Computed values

GGA-PBEsol run on B2 ScAg, (110) surface plane, slab thickness = 12.0 Å finished: average nearest-neighbor distance = 2.858 Å, slab thickness d between the centres of the outermost atoms = 9.567 Å, shortest interatomic distance = 2.798 Å
GGA-PBEsol run on Fe2Ni in No. 71, neutral N interstitial (N_i), Fe-rich environment, 27 atoms per supercell finished: formation enthalpy = -0.4 eV